Ga2AlAs3 [Imm2], (010) surface, 18.1 Å film by r2SCAN+D4 -> electron affinity 4.16 eV
NaO3Cl [P21/m, No. 11], (001)-oriented surface, film thickness 6.2 Å by revTPSS -> electron affinity 1.09 eV